Simulation summary

With r2SCAN, we obtain for SbGaS₂Te (Imm2) (at 3 GPa) an atomic volume of 27.4 A^3/atom.

With PBEsol, we obtain for SrAl₂ZrO₆ (R32) a conduction-band effective mass of 1.43 m_0.

With r2SCAN, we obtain for ZrW₂TiSi₄ (Pmm2) (at 4 GPa) a longest Si bond length in the first coordination shell of 3.178 Å and a relative change in volume ΔV/V0 of -2.415 %.

Calculations on Ta3Nb (Cmmm) with PBEsol yield a density of states within about 0.2 eV of the Fermi energy of 1.440 states/eV per atom and a mean Fermi velocity ⟨vF⟩ of 4.464 10⁵ m/s.

Calculations on LaLuAl₂O₆ (I4̄2m) (+1.2% uniaxial strain along [001]) with PBE yield an atomic volume of 10.6 A^3/atom.

With r²SCAN+D4, we obtain for MgSr₂TeO₆ (P4/mmm) (at 6 GPa) an atomic volume of 12.2 A^3/atom.

With PBEsol, we obtain for cinnabar-type HgSe a bulk modulus B0 of 32 GPa. As measured, HgSe (zincblende, F-43m) has a bulk modulus of 50 GPa.

With PBEsol, we obtain for Ce2NiSi3 (P-6m2) (+3% uniaxial strain along [11-20], other dimensions held) a density of states within about 0.2 eV of the Fermi energy of 1.073 states/eV per atom, a ΔE vs. the undeformed cell of 9.101 meV atom⁻¹ and an axial stress under uniaxial loading (tensile positive) of 5.405 GPa.

With r2SCAN, we obtain for SnCSi2O8 (Cmmm) a conduction-band effective mass of 0.38 m_0.

With WC, we obtain for Na₂MgSn (P6₃/mmc) (+1% uniaxial strain along [0001]) (remark: without LO-TO splitting) a highest phonon wavenumber at q = 0 (without LO–TO splitting) of 257 1/cm.

Calculations on InSnBr₃ (Pnma) with LDA yield an atomic volume of 30.1 A^3/atom.

Calculations on TiNbSi₂ (Immm) (-1.2% uniaxial strain along [010]) with PET-MAD-S 1.6 (machine-learned potential) yield an atomic volume of 15.0 A^3/atom.